Simulation summary

boron interstitial at the coincident-site interface joining IrAl(110) to the Ta-terminated WC-type TaN(0001) face, ground-state solute site, one solute per 1.14 nm² of interface, lattice-matched at 9:16 surface cells with a 5.9° twist, TaN strained by -0.4% and -4.2% by DFT-r2SCAN (remark: an idealized interface, with no sites tried inside the TaN) => shortest B-Ir distance from the solute 2.05 Å, shortest B-Al distance from the solute 2.17 Å, shortest B-Ta distance from the solute 2.22 Å, boron solute atomic volume from Voronoi analysis 9.9 Å³